Calculated properties

Formula & Functional & Remark & 2DEG sheet density [10¹²/cm²] & Average potential barrier height [eV] & Smallest buckling amplitude among the nitride planes [angstrom] & Depth of the channel electron gas [angstrom] & Energy splitting between quantized subbands [eV] \\
\hline
TiC on nitride planes Al·Al·Al·Al·Al·Al·Al·Al on GaN at −2.4% strain, In in channel plane 3 & PBE & planes in order from the GaN & 1.10 & 2.52 & 0.62 & 6.09 & 1.11 \\